With HSE06+D3(BJ), we obtain for the (101) face of tetragonal bismuth oxyselenide (space group I4/mmm, No. 139) (slab thickness = 11.1 Å) an ionization potential of 5.05 eV. In experiments on Bi2O2Se (I4/mmm), the ionisation energy is 5.1 eV (n-type, valence band level).
With PBE0@PBE, we obtain for the (111) face of vacancy-ordered double perovskite rubidium hexabromostannate(IV) (slab thickness = 18.4 Å) an ionization potential of 7.57 eV.
Calculations on the (110) face of zinc-blende gallium monoarsenide (space group F-43m, No. 216) (slab thickness = 22.0 Å) with PBEsol yield an ionization potential of 4.92 eV. In the lab, it shows an ionisation energy of 5.5 eV (zinc blende, single crystal, (110) face, cleaved in UHV).
With LDA, we obtain for the (100) face of orthorhombic ordered Ga₀.₈Al₀.₂P (space group Imm2, No. 44) (slab thickness = 7.8 Å) an ionization potential of 5.58 eV.
With TPSS, we obtain for a sheet of SnSb2Te4 an ionization potential of 4.95 eV.
With PBE, we obtain for the (100) face of tetragonal TiNbO₄ (space group P-42₁m, No. 113) (slab thickness = 9.4 Å) an ionization potential of 4.51 eV.
Calculations on the (11-20) surface of GaAlN2 (space group P3m1) (7.8 Å film) with HSE06@PBE yield an ionization potential of 6.50 eV.
Calculations on a sheet of CdCl2 (space group R-3m) (3 layers) with LDA yield an ionization potential of 8.03 eV.
With AM05, we obtain for the (110) face of B1 lead monoselenide (slab thickness = 11.0 Å) an ionization potential of 4.43 eV.
With r2SCAN, we obtain for the (110) face of zinc-blende Sn₀.₅Ge₀.₅ (8.8-Å-thick slab passivated with hydrogen) an ionization potential of 4.69 eV.
With PBE0@PBE, we obtain for the (110) face of ZB indium monophosphide (slab thickness = 12.4 Å) an ionization potential of 5.91 eV. In the lab, it shows an ionisation energy of 5.77 eV (single crystal, (110) face, 1x1 surface).
Calculations on the (010) face of orthorhombic In₂GaAs₂Sb (space group Imm2, No. 44) (slab thickness = 19.3 Å) with r2SCAN yield an ionization potential of 4.74 eV.